| crystal | symmetry | measured | method | result |
|---|---|---|---|---|
| half-Heusler MgAuSn | - | - | PBEsol with spin–orbit coupling | ω$_{p}$ 6.3 eV; root mean square electron velocity on the Fermi surface 0.98 ×10⁶ m/s; electronic density of states N(E$_{F}$) for both spin directions 0.34 per eV per atom; total e–ph coupling constant 0.30; transport electron-phonon coupling constant 0.29; phonon energy ħω where cumulative λ$_{tr}$(ω) reaches λ$_{tr}$/2 14 meV |
| Ni$_{2}$Si | P$\bar{6}$2m | Ni2Si (Pnma): plasma energy 2.4 eV (optical) | r2SCAN | Drude plasma frequency in the a direction 3.6 eV; ω$_{p}$ (E ∥ c) 4.8 eV |
| CaGaGe | P6$_{3}$/mmc | - | r2SCAN | Drude plasma frequency in the a direction 1.8 eV; ω$_{p}$ (E ∥ c) 2.9 eV |
| SrPtSi | P2$_{1}$3 | - | PBEsol with spin–orbit coupling | ω$_{p}$ 2.5 eV; root mean square electron velocity on the Fermi surface 0.54 ×10⁶ m/s; logarithmic moment ω$_{ln}$ of the Eliashberg function 15 meV; α²F(ω)/ω-weighted RMS phonon energy 23 meV; Eliashberg function moment 2∫ω α²F(ω) dω 89 meV²; λ-weighted median phonon energy 14 meV |
| PtAg$_{3}$ | Pm$\bar{3}$m | - | PBEsol with spin–orbit coupling | ω$_{p}$ 6.7 eV; root mean square electron velocity on the Fermi surface 0.85 ×10⁶ m/s; electronic density of states N(E$_{F}$) for both spin directions 0.38 per eV per atom; total e–ph coupling constant 0.13; transport electron-phonon coupling constant 0.12; phonon energy ħω where cumulative λ$_{tr}$(ω) reaches λ$_{tr}$/2 13 meV |
| Mo$_{3}$B | Cmcm | - | r2SCAN | Drude plasma frequency in the a direction 3.9 eV; b-axis plasma energy 4.2 eV; ω$_{p}$ (E ∥ c) 5.0 eV |
| ThCr2Si2-type SrCo$_{2}$Si$_{2}$ | I4/mmm | - | r2SCAN | ω$_{p}$ 3.7 eV; root mean square electron velocity on the Fermi surface 0.53 ×10⁶ m/s; logarithmic moment ω$_{ln}$ of the Eliashberg function 21 meV; α²F(ω)/ω-weighted RMS phonon energy 28 meV; Eliashberg function moment 2∫ω α²F(ω) dω 130 meV²; λ-weighted median phonon energy 21 meV |
| Ca$_{3}$Ni$_{7}$B$_{2}$ | R$\bar{3}$m | - | r2SCAN | ω$_{p}$ 2.2 eV; root mean square electron velocity on the Fermi surface 0.34 ×10⁶ m/s; logarithmic moment ω$_{ln}$ of the Eliashberg function 23 meV; α²F(ω)/ω-weighted RMS phonon energy 35 meV; Eliashberg function moment 2∫ω α²F(ω) dω 140 meV²; λ-weighted median phonon energy 22 meV |